Computed values

RPBE//r2SCAN+rVV10 predicts that the etch reaction PbF2(s) + 2 Hhfac(g) → Pb(hfac)2(g) + 2 HF(g) of PbF2(s) [Fm-3m] (remark: only r2SCAN+rVV10 has a lab check's verdict) has a total reaction energy per atom removed of 1.34 eV.
DFT (r2SCAN) predicts that a Ga atom (bonded to 5 O; to 6 O without the defect; 2.25 Å from the defect) at an O vacancy holding one H (charge +1; as H on metal; the missing O was bonded to 2 In, 1 Ga and 1 Zn; nearest metals In at 2.0 Å, Zn at 2.1 Å, Ga at 2.2 Å, In at 2.8 Å and Zn at 3.2 Å) in amorphous InGaZnO4 (a-InGaZnO4) (remark: not checked against measurements; a learned potential made the glass; without the cell's charged background, about 0.2 eV higher per unit of positive charge; with the core hole its sign may differ) has an initial-state gallium 1s core-electron binding energy minus its mean value in the film without defects of 0.06 eV and a ΔEB(Ga 1s, initial state) with respect to the same site in the defect-free cell of 0.52 eV.
DLPNO-CCSD(T)/CBS//B3LYP-D4 plus ωB97M-V/SMD solvation gives the aqueous reaction SiF(NHSiH3)3 + H2SO4 → SiH3(NH2) + SiF(NHSiH3)2(OS(O)2(OH)) (undissociated molecules at 1 mol/L in pure water, no explicit solvent) (remark: checked against only a few measurements) a free energy of reaction ΔGr (T = 25 °C) of -34.1 kJ/mol.
rev-vdW-DF2 on r2SCAN+rVV10 geometries gives the reaction Si-F + H2O → Si-OH + HF of one molecule with one Si-F bond in fluorosilicate glass (SiOF) with 7% F (modelled as Si36F8O68) (at one 1.58 Å bond picked for a low transition state, with the attacked Si bonded to 1 F and 3 O, and the leaving F to 1 Si) (remark: the same calculation in r2SCAN+rVV10 missed its lab check on reaction energies; the glass is a bond-switching model) an overall reaction energy from the separated molecule and glass to the reacted glass and gaseous by-product (negative if exothermic) of 0.27 eV.
DFT (r2SCAN) predicts that Si at the Σ5 (310)[001] symmetric tilt grain boundary in bcc Mo (most stable interstitial site, one solute atom per 0.78 nm²) (remark: this method missed its lab check) has an energy change on moving the solute from a substitutional site in bulk Mo to the segregation site of -0.09 eV.
DFT-PBEsol gives B-doped wurtzite GaN with B on 16.7% of cation sites ((0001)-oriented film at +1% biaxial strain, single Ga40B8N48 special quasirandom structure, monodomain) (remark: the same calculation in r2SCAN+rVV10 missed its lab check; linear only in small strains; functionals disagree widely) a d33,f (clamped film, out-of-plane) of 0.61 pm/V.
r2SCAN+rVV10 gives centrosymmetric orthorhombic HfO2 (Pbcn) (coherent with the (001) plane of the polar phase at -1% biaxial strain, in its own most stable orientation) a Hf effective coordination number of 5.8, a mean bond distance of Hf to its bonded neighbours of 2.083 angstrom, an O effective coordination number of 2.9 and a mean bond distance of O to its bonded neighbours of 2.083 angstrom.
LAK gives H_i in a supercell of a-SiO2 between TiN(001) electrode slabs with an added 1.7 O per nm² (at interface 1, 8.0 Å from the electrode's outer plane, in amorphous SiO2, 8.6×10¹³ per cm²) (remark: one site in one model) a charge state at the electrode Fermi level of -1 e, a defect-induced gain in Bader electrons of the electrode of -0.49 and a net Bader charge of the H atom of -0.73 e.
PBEsol on r2SCAN geometries gives an extra Sr atom in organosilicate glass (SiCOH) whose bridges are one-quarter CH2 (net charge +2, Fermi energy at midgap, cell average over ground-state sites) (remark: not checked against measurements; the glass is a bond-switching model) a solution energy with respect to elemental bulk Sr of -0.98 eV and a solution energy relative to a free strontium atom of -2.79 eV.
DFT-PBEsol gives the band of the symmetric Si-Cl stretch of Cl bonded to Si (one mode per cell) at the reacting site after the step SiH2Cl2(g) → SiHCl2* + H* (at neighbouring atoms of two dimers in one row (bare Ge and bare Ge)) on clean Si(001)-2×1 (2.4 nm² cell) (remark: not checked against measurements; the product may have lower forms; rough, from few k-points) an IR band intensity per simulation cell (sum over both field directions parallel to the surface) of 100 km/mol.
harmonic transition-state theory on optB88-vdW//rev-vdW-DF2 gives Ni(cyclo[CCHCHCHCH])* → Ni* + cyclo[CCHCHCHCH]* on Al/Ni-terminated NiAl(110) (remark: the same calculation in rev-vdW-DF2 missed its lab check on barriers; no saddle was found on the path) a log₁₀ of the forward rate constant kf (s⁻¹) at 200 °C of 3.7, a log₁₀ of the forward rate constant kf (s⁻¹) at 300 °C of 5.5, a log₁₀ of the forward rate constant kf (s⁻¹) at 400 °C of 6.8 and a base-10 logarithm of the per-site reverse rate constant in s⁻¹ at 300 °C and unit coverages of 10.7.
DFT (r2SCAN) gives RbHg2 [Imma] (r2SCAN-relaxed structure, a < b < c) a Sharvin conductance per unit area through the (111) plane of 0.351 ×10¹⁵ S/m².
DFT (r2SCAN) gives an O atom (bonded to 3 Ga; to 4 Ga without the defect; 3.00 Å from the defect) at an O vacancy (charge 0; the missing O was bonded to 3 Ga; nearest metals Ga at 1.6 Å, Ga at 1.6 Å, Ga at 3.0 Å, Ga at 3.1 Å and Ga at 3.8 Å) in amorphous Ga2O3 (a-Ga2O3) (remark: not checked against measurements; a learned potential made the glass; with the core hole its sign may differ) an initial-state oxygen 1s core-electron binding energy minus its mean value in the film without defects of -0.17 eV and a ΔEB(O 1s, initial state) with respect to the same site in the defect-free cell of -0.25 eV.
B2GP-PLYP-D3(BJ)//ωB97X-D3(BJ) gives the gas-phase dissociation Si(NEtMe)(OMe)2 → Si(OMe)2 + NEtMe (remark: not checked against measurements) an energy required to break the bond at T = 0 K of 1.94 eV.
r2SCAN-D4//ωB97X-D3(BJ) predicts that Br⁻ production by DEA to gas-phase MoClBr3 with MoClBr2 as the neutral fragment (remark: not checked against measurements) has a thermochemical reaction threshold ΔE(0 K) of -0.21 eV.
LC-ωPBE-D3(BJ)/SMD//B3LYP-D4 gives the aqueous oxidation of the Si-H bond of SiH-H on an edge of a ten-atom cage cut from silicon and capped with H, as on a (100) face (a cluster model of silicon) by H2O2 (with 3 extra water molecules treated explicitly, 1 mol L⁻¹ etchant, oxidation via a multistep mechanism) (remark: this method missed its lab check; in ωB97M-V/SMD it lies below a neighboring minimum, so is no barrier from that side) a free energy of TS1 with respect to the isolated reactants at 25 °C (Si–O formation with 2 H transfers) of 106.1 kJ/mol.